| formula | symmetry | theory | remark | result |
|---|---|---|---|---|
| Mn₃Al₃Si₂Ge | Fmm2 | SevenNet-0 (machine-learned potential) | - | shear modulus (Hill average) 51.63 GPa; Young's modulus (Hill average) 139.6 GPa; highest zone-centre vibration of the computed cell 386.6 cm⁻¹; energy of mixing from MnAlSi and MnAlGe in the I4mm structure 9.908 meV/atom; Poisson's ratio (Hill average) 0.352; longitudinal speed of sound in a polycrystal 6.450 km/s |
| Y3LuZn4P4O4 | Pm | HSE06 | doubtful: it includes the strain energy of another functional's geometry | energy of mixing from LuZnPO and YZnPO in the R-3m structure 0.229 meV/atom |
| CdHg₃Se₃Te | R3m | Stillinger-Weber (force field) | - | elastic constant C44 17.77 GPa; Poisson's ratio (Hill average) 0.324; longitudinal speed of sound in a polycrystal 3.152 km/s; transverse speed of sound in a polycrystal 1.609 km/s; elastic Debye temperature 173.8 K |
| BaTaSe3 | P63/mmc | r²SCAN | - | lattice constant a 7.239 Å; lattice constant c 5.881 Å |